formula & case & functional & remark & result \\
\hline
baddeleyite-type hafnium oxide & Sn_Hf–Lu_Hf center, charge +1, spin 1, about C1 symmetry, nucleus: O with 1 Sn at 2.01 Å, 1 Hf at 2.10 Å, 1 O at 2.26 Å and 1 Lu at 2.38 Å, 2.98 Å from the atom with the most spin & r²SCAN on HSE06 geometries & - & electric quadrupole interaction constant eQV_zz/h of O-17 5.99 MHz; atomic spin population (Voronoi partitioning) 0.352 electrons \\
corundum (alumina) & Y_Al–Y_Al center, charge -1, spin 1/2, about C1 symmetry, nucleus: O with 3 Al at 1.79 to 1.97 Å and 1 Y at 2.11 Å, 3.25 Å from the atom with the most spin & r²SCAN on HSE06 geometries & the sign means little, as η is near 1 & electric quadrupole interaction constant eQV_zz/h of O-17 -3.06 MHz \\